Compound & Symmetry & System & Theory & Remark & Result \\
\hline
low-cristobalite SiO$_2$(101) (single-silanol coverage: 4.9 nm⁻²) & - & band of the rock of CH3 bonded to C (the highest in wavenumber of 3 such; 4 modes per cell) at the reacting site after the step O-H* + Mo(NtBu)2(NMe2)2 → O-Mo(NtBu)2(NMe2)* + HNMe2, simulation cell of 1.6 nm² & r2SCAN+rVV10 & the product may have lower forms & participation of the named motion in the band 74 % \\
amorphous 2:3:1 indium-gallium-zinc oxide & - & Ga atom (bonded to 5 O at 1.85 to 2.02 Å), melt-quench model no. 8, without defects & r2SCAN with semicore states & such values missed their lab check; a learned potential made the glass & C_Q(⁷¹Ga) -15.0 MHz \\
non-crystalline In-Ga oxide of metal composition In:Ga = 1:2 & - & Ga atom (bonded to 4 O; 3.51 Å from the defect) at interstitial H (charge +1; as a hydroxyl; nearest metals Ga at 2.3 Å, In at 2.7 Å, Ga at 3.1 Å, In at 3.3 Å and Ga at 3.3 Å) & LAK on r2SCAN geometries & such values missed their lab check; a learned potential made the glass & C_Q(⁷¹Ga) -11.3 MHz \\
gaseous Pt(CO)4 & - & name: tetracarbonylplatinum & binary-encounter-Bethe (BEB) theory on G0W0 levels//ωB97X-D3(BJ) & not checked against measurements & electron-impact total ionization cross section (TICS) at 10 eV 0.299 Å²; electron-impact total ionization cross section (TICS) at 12 eV 1.10 Å²; electron-impact total ionization cross section (TICS) at 15 eV 2.45 Å²; electron-impact total ionization cross section (TICS) at 20 eV 5.52 Å²; electron-impact total ionization cross section (TICS) at 30 eV 11.2 Å²; electron-impact total ionization cross section (TICS) at 50 eV 16.3 Å² \\
ordered Hf$_{0.5}$Zr$_{0.5}$O$_2$ & Pc & N on the O site complexed with N on the O site, polar orthorhombic phase, Hf and Zr in alternate (001) planes, charge +1, spin 1/2, on the O site with 1 Hf and 2 Zr at a mean 2.11 Å and the O site with 1 Hf and 2 Zr at a mean 2.11 Å, about C1 symmetry, nucleus: Hf with 6 O at 2.05 to 2.23 Å and 2 N at 2.16 to 2.90 Å, 2.16 Å from the atom with the most spin & DD-PBE0 on HSE06 geometries & - & net unpaired spin inside the atomic Voronoi polyhedron 0.003 electrons \\
non-crystalline In-Zn oxide of metal composition In:Zn = 1:5 & - & O atom (bonded to 2 In and 2 Zn; 2.53 Å from the defect) at an O vacancy (charge +2; the missing O was bonded to 4 Zn; nearest metals Zn at 1.9 Å, Zn at 2.2 Å, Zn at 2.5 Å, Zn at 2.5 Å and Zn at 3.3 Å) & r²SCAN & not checked against measurements; a learned potential made the glass; without the cell's charged background, about 0.2 eV higher per unit of positive charge; with the core hole its sign may differ & O 1s XPS binding energy shift (initial-state approximation) referenced to the mean of all O sites in the defect-free film 0.85 eV; initial-state oxygen 1s core-electron binding energy minus that of the same atom without the defect 0.72 eV \\
rutile SnO$_2$ & - & Bi on the Sn site, charge 0, spin 1/2, about D2h symmetry, nucleus: Sn with 6 O at 2.04 to 2.07 Å, 3.76 Å from the atom with the most spin, mean of 4 alike & r2SCAN on HSE06 geometries & - & net unpaired spin inside the atomic Voronoi polyhedron 0.003 electrons \\
4H-SiC & - & C-on-Si antisite defect complexed with As on the Si site, 4H polytype, charge +1, on the Si site with 4 C at 1.88 to 1.89 Å, atom: As with 4 C at 1.92 to 1.98 Å, part of the defect & HSE06 ΔSCF on r2SCAN geometries & such values missed their lab check & As 3d XPS chemical shift vs. As on the Si site (q = +1) -0.04 eV \\
corundum (Al$_2$O$_3$) & - & Be on the Al site, charge +1, spin 1, about C1 symmetry, nucleus: Al with 6 O at 1.83 to 1.99 Å, 1.87 Å from the atom with the most spin & PBEsol on HSE06 geometries & the isotropic part lacks core polarization & isotropic hyperfine parameter a for ²⁷Al -10.6 MHz; ²⁷Al anisotropic hyperfine constant b (A∥ = a + 2b) 0.46 MHz \\
(2×2)-O/Ru(0001) (0.25 ML, hcp hollow) & - & C atom (in C2H5Zn; bonded to 3 H and C) of reacted ZnEt2 (split into C2H5Zn (on Ru) and C2H5 (on Ru)), surface coverage 0.57 nm⁻² & RPBE ΔSCF on r2SCAN+rVV10 geometries & its lab check passed, but had no case like this; other products may be lower & C 1s core-level binding energy relative to E$_F$ (calibrated against one experimental peak) 284.11 eV \\
an N vacancy near the interface of amorphous Al2O3 on amorphous Si3N4 & - & 1.2 Å into the amorphous Si3N4 from interface 2, at a site bonded to 3 Si & TASK & one site in one model; the defect moves or rebonds away from this site; the same calculation in HSE06 missed its lab check & effective correlation energy U for defect charge q = 0 -0.33 eV \\
2H-AlN & - & Li on the Al site, charge -1, spin 1/2, about C3v symmetry, nucleus: N with 3 Al at 1.82 to 1.85 Å and 1 Li at 1.95 Å, 3.34 Å from the atom with the most spin, mean of 3 alike & HSE06 & - & ¹⁴N A-tensor eigenvalue of smallest magnitude 0.88 MHz; ¹⁴N A-tensor eigenvalue of intermediate magnitude 0.88 MHz; principal ¹⁴N hyperfine coupling constant of largest magnitude 6.36 MHz; core-polarization contribution to the ¹⁴N isotropic hyperfine coupling constant -1.68 MHz \\